Simulation summary

Within DFT-r2SCAN, the (001) surface plane of ScZrN2 [No. 123] is found to have a surface energy of 1.50 J/m².
Within r2SCAN+U, Cu2NiGeO4 [No. 10] is found to have a shear modulus of 62 GPa and a Young's modulus of 166 GPa.
The (01-15) surface plane of Si2B7P7 [No. 160] was studied in DFT-r2SCAN, where its surface energy equals 1.74 J/m².
Within AMSET (on HSE06's bands), Ba3CaMg5Bi6 [No. 157] (wavelength: 980, thickness: 1000, diameter: 20, bias: 1, gap: HSE06, bands: hse06) is found to have a mobility of electrons in the photodiode of 1222.1 cm²/(V s) and a mobility of holes in the photodiode of 79.8 cm²/(V s).
KGeTaO5 [No. 33] was studied in DFT-r2SCAN, where its net moment equals 0.00 μB per atom.
Sc2OS [No. 164] was studied in DFT-r2SCAN, where its density equals 3.51 g/cm³, its energy above competing phases equals 81 meV/atom, its cohesive energy equals 6.05 eV/atom and its states at Fermi level equals 0.33 per eV per atom.
Mn3SnGe2 [No. 191] was studied in DFT-r2SCAN, where its calculated band gap equals 0.00 eV.
Within DFT-HSE06, tritin tetraoxide [No. 135] is found to have a calculated band gap of 2.36 eV. In the lab, Sn3O4 (phase not stated) shows an optical gap of 2.62 eV (hydrothermally grown microspheres).